DFT results

Mg5Ag2Zn (Pbam), neutral Mg vacancy (next to 4 Ag, 8 Mg and 2 Zn), 32-atom cell; HSE06 hybrid DFT; density of states within about 0.4 eV of the Fermi level: 0.261 states/eV per atom
ZrRhAs (Pnma), Cu on the Rh site (CuRh), doped with 12.5% copper; DFT (PBEsol); density of states within about 0.4 eV of the Fermi level: 0.396 states/eV per atom
Ni<sub>3</sub>Cu (C2/m); r2SCAN meta-GGA; density of states within about 0.4 eV of the Fermi level: 0.972 states/eV per atom; spin polarisation near the Fermi level: -68.15 %; largest spin moment on one atom: 0.667 μB
TiMoS2Te2 (P-6m2), Al substituting for Mo, 1 in 4; rev-vdW-DF2; density of states within about 0.4 eV of the Fermi level: 0.708 states/eV per atom; spin polarisation near the Fermi level: 6.60 %; net spin moment of the cell: 0.749 μB; largest spin moment on one atom: 0.163 μB
half-Heusler CePtBi; DFT (PBEsol); density of states within about 0.4 eV of the Fermi level: 2.588 states/eV per atom; spin polarisation near the Fermi level: 66.41 %; largest spin moment on one atom: 0.785 μB
Ca<sub>4</sub>Ni<sub>3</sub>Bi<sub>8</sub> (P-4m2), neutral Bi vacancy (VBi) (site 1 of 4), 30 atoms per supercell; DFT (PBEsol); density of states within about 0.4 eV of the Fermi level: 0.658 states/eV per atom
PdFe<sub>4</sub>Ni<sub>2</sub> (P-1); BEEF-vdW; density of states within about 0.4 eV of the Fermi level: 0.929 states/eV per atom; spin polarisation near the Fermi level: -65.21 %; largest spin moment on one atom: 2.726 μB
Fe<sub>2</sub>Co<sub>2</sub>Pd<sub>4</sub>As<sub>3</sub>P (Fmm2); BLYP; density of states within about 0.4 eV of the Fermi level: 0.838 states/eV per atom
Hf<sub>2</sub>Ti<sub>3</sub>Si<sub>4</sub> (P2<sub>1</sub>/c), Zr on the Hf site (ZrHf), 1 of 8 replaced; mBEEF; density of states within about 0.4 eV of the Fermi level: 0.569 states/eV per atom
ScTeS (Cmcm), Br on the Te site (BrTe), 1 of 12 replaced; optB88-vdW; density of states within about 0.4 eV of the Fermi level: 0.331 states/eV per atom
HfTi<sub>4</sub>N<sub>5</sub> (I4/mmm); r2SCAN meta-GGA; density of states within about 0.4 eV of the Fermi level: 0.411 states/eV per atom
NbW<sub>3</sub>Al<sub>2</sub>N<sub>6</sub> (R3), C on the N site (CN) (site 3 of 4), doped with 16.7% carbon; DFT-LDA; density of states within about 0.4 eV of the Fermi level: 0.386 states/eV per atom